[r2SCAN+rVV10] an adatom of I on free-standing monolayer 2H-MoSe2 (remark: such values missed their lab check): E(1+/0) - E_VBM = -0.12 eV, donor ionization energy (1+/0) = 1.69 eV, (+1/0) charge transition level relative to the vacuum level = -5.70 eV, acceptor ionization energy (0/1-) = 0.98 eV, E_CBM - E(0/1-) = 0.59 eV, (0/-1) charge transition level relative to the vacuum level = -4.60 eV
[r2SCAN+rVV10] supported Ru6 cluster on SiO2(101) in the α-cristobalite phase (NH2 density 4.9 nm⁻²), unreacted on the surface (remark: this method missed its lab check; an atom lies within the surface; may include a change of the surface itself; the two forms lie at unlike depths, so it's no preference of shape; the flat form may be barely stable, or a saddle; the surface is metastable, as it has a lower form; the flat form isn't level): energy difference between heaped or upright and flat-lying structures (former minus latter) = -5.09 eV
[r2SCAN on HSE06 geometries] C (space group Fd-3m), Al on C's site next to Al on C's site, charge +1, spin 1/2, about Cs symmetry, nucleus: Al with 6 C at 1.86 to 2.30 Å and 1 Al at 2.19 Å, part of the defect, 1.94 Å from the atom with the most spin (remark: the isotropic part lacks core polarization): ²⁷Al isotropic hyperfine coupling constant = -44.5 MHz, b(²⁷Al) = (A∥ − A_iso)/2 = 11.9 MHz
[HSE06 (relaxed in HSE06)] Cl_i defect in amorphous In-Ga oxide, cation ratio In:Ga = 1:5 (remark: a learned potential made the glass; not checked against measurements; a lower hop is often missed; one hop doesn't show how mobile it is): σ_site of the lowest single-jump barrier for Cl migration, charge -1 = 0.72 eV
[HSE06-D3//r2SCAN+rVV10] CO on AlN(10-10) with full OH coverage of the top Al atoms and full H coverage of the top N atoms (one per atom), molecular adsorbate, areal density 1.08 nm⁻² (remark: not checked against measurements; the surface is metastable, as it has a lower form): energy of adsorption, negative when adsorption is favorable = -0.21 eV
[hybrid DFT (HSE06)] α-quartz GeO2 (space group P3_121), Hf–P defect pair (Hf(Ge)–P(Ge)), charge-state-specific ground-state geometry (remark: not checked against measurements): variation in defect formation energy with Fermi level at the top of the valence band, charge state +1, isotropic volume change of -1.5% = 32 meV, variation in defect formation energy with Fermi level at the top of the valence band, charge state +1, isotropic volume change of +1.5% = -33 meV, change in defect formation energy at -2% biaxial strain in the (001) plane for charge state +1, with the Fermi level at the VBM = 80 meV, change in defect formation energy at +2% biaxial strain in the (001) plane for charge state +1, with the Fermi level at the VBM = -61 meV, E_form(ε = -1%) − E_form(ε = 0), uniaxial σ ∥ [100], q = +1, EF = EV, lowest-energy orientation = -36 meV, E_form(ε = +1%) − E_form(ε = 0), uniaxial σ ∥ [100], q = +1, EF = EV, lowest-energy orientation = -41 meV
[DFT (r2SCAN)] NiAl (space group Pm-3m), vacancy-assisted Sc migration, substitutional on the Ni site, paired with V_Ni (remark: this method missed its lab check; an upper bound): diffusion activation energy at constant vacancy concentration = 2.65 eV
[r2SCAN on r2SCAN+rVV10 geometries] 180° polarization domain wall on the (010) plane of orthorhombic Zr0.929Ti0.071O2 (space group No. 29, Pca2_1), tetragonal distortion of opposite sign in the two domains, polar layers at the same height, Pbca locally, 1 random configuration, cell size 168 sites (remark: not checked against measurements): domain wall energy = -1 mJ/m²
[ωB97M-V//r2SCAN+rVV10] Ge(110) capped by a monolayer of H, one on each topmost Ge, etch step (*Ge)(*GeH)GeBr2 + Br2(g) → (*GeH)GeBr3 + *GeBr (Br2 breaking the Ge-Ge back bond; once the site has reacted with 1 HBr), 1.36 nm² surface cell (remark: not checked against measurements): energy of adsorption before the reaction step (negative if bound) = -0.33 eV, ΔE from the separated reactants to the product = -3.12 eV
[r2SCAN + one-dimensional multiphonon theory with HSE06 coupling] monoclinic Ga2O3, K dopant on a Ga site (K(Ga)), Ga sublattice position coordinated by 6 O atoms, mean separation 2.00 Å, total spin magnetization 1 μB (charge state +1), 0 μB (charge state 0) (remark: the same atoms are lower as another defect; other routes probably dominate; such values missed their lab check badly, and real capture can be far faster): direct MPE electron capture cross section at room temperature (initial charge +1) = 8e-21 cm²
[DFT (r2SCAN)] a-GaZnO (Ga:Zn = 1:5), O atom (bonded to 1 Ga and 3 Zn; 3.01 Å from the defect) at interstitial H (charge -1; as H on metal; nearest metals Zn at 1.6 Å, Zn at 1.7 Å, Zn at 2.7 Å, Zn at 2.9 Å and Zn at 3.0 Å) (remark: such values missed their lab check; a learned potential made the glass; usually not the lowest form at this charge; includes a lasting rearrangement of the glass): NQCC C_Q for ¹⁷O = -2.63 MHz, asymmetry parameter of the nuclear quadrupole interaction = 0.53
[ωB97M-V/C-PCM//B3LYP-D4] Si–Si bond rupture in aqueous medium with NH3 as the etching species (silicon represented by the cluster Si(SiH3)2(OH)–SiH3), plus 3 explicit H2O, etchant conc. 1 M, proceeding directly with no adduct on a path other than the lowest found (remark: this method missed its lab check): Δ‡G at 25 °C (greatest increase from the reactants or any preceding local minimum) = 121.4 kJ mol⁻¹
[harmonic transition-state theory on r2SCAN+rVV10//rev-vdW-DF2] SiHCl3(a) → SiHCl2(a) + Cl(a) on Si-terminated t-MoSi2(112) predosed to a coverage of 6.5 Br atoms/nm², surface cell area 1.24 nm² (remark: the same calculation in rev-vdW-DF2 missed its lab check on clean surfaces' barriers; the layer has a lower arrangement that the search missed; the barrier may be too high, as the path starts above the reactants' lowest state; the surface itself rearranges; counts from the reactant's rearranged layer; the top may be too high, as its layer is in a higher form than the reactant's): base-10 logarithm of the reaction probability per incident gas molecule at 300 °C, if not blocked by the layer = -22.3
[HSE06 ΔSCF on r2SCAN+rVV10 geometries] clean In2O3(111) (bixbyite, space group Ia-3), Cl atom (in ClH2Si; bonded to Si) of reacted SiH2Cl2 (split into ClH2Si (on O) and Cl (on In)), surface coverage 0.56 nm⁻² (remark: not checked against measurements; other products may be lower): Cl 2p3/2 binding energy minus that of Cl bonded to Si in gaseous SiH2Cl2 = -0.70 eV
[PBEsol on HSE06 geometries] monoclinic HfO2 (space group P21/c), Nb on Hf's site next to Zr on Hf's site, charge 0, spin 1/2, about C1 symmetry, nucleus: O with 1 Nb at 2.00 Å and 2 Hf at 2.07 to 2.13 Å, 2.0 Å from the atom with the most spin (remark: the sign means little, as η is near 1): nuclear quadrupole coupling constant of ¹⁷O = 1.42 MHz
[PBEsol ΔSCF on r2SCAN+rVV10 geometries] pristine Ir(111), C atom (bonded to 3 H and N) of intact adsorbed MeNH2, surface coverage 0.98 nm⁻² (remark: its lab check passed, but had no case like this): C 1s core-level binding energy relative to EF (calibrated against one experimental peak) = 285.48 eV